First-principles data

When a surface Hf atom (bonded to 4 O and 2 F, and to F of the adsorbate; 1.0 Å below the adsorbate-free surface's top heavy atom) beside intact adsorbed BF3 on fluorine-terminated m-HfO2(001) with a bridging F density of 7.6 nm⁻² (surface coverage 0.95 nm⁻²) is calculated with PBEsol ΔSCF on r2SCAN+rVV10 geometries (remark: its lab check passed, but had no case like this; one of several forms of this termination; the surface is metastable, as it has a lower form; its calibration, in a metal, may not carry over; less sure for a transition metal in a compound), the Hf 4f7/2 BE (vs. E_vac of the adsorbate-free surface, one-point calibration to experiment) is 22.44 eV.